When the etch step F2(g) → F (on a further Ge and a further Ge) + F (on the site's neighbour Ge), with the surface's Ge-Ge parted (the first reaction of F2 near the Ge-Ge back bond of (*Ge)2(*GeF)GeF) on (100) germanium with a 2×1 dimer reconstruction and every dimer atom singly F-terminated (periodic slab with a lateral area of 1.28 nm²) is calculated with r2SCAN+rVV10 (remark: its k-points omit Γ, so the gap may be too wide), the E_HOMO − E_vac of the slab before reaction is -7.30 eV and the slab LUMO energy vs. vacuum before the reaction step is -5.94 eV.

When an ordered monolayer of the carboxylic acid C12H24O2 (R-COOH → RCOO* + ½ H2, R = undecyl) on unmodified gold (111) is calculated with rev-vdW-DF2 (remark: not checked against measurements; without the herringbone reconstruction; a small difference, which magnifies errors), the reaction energy per additional molecule as coverage goes from 3.92 to 4.58 nm⁻² (negative if favourable) is -0.8 eV and the reaction energy per additional molecule as coverage goes from 4.58 to 5.49 nm⁻² (negative if favourable) is -0.9 eV.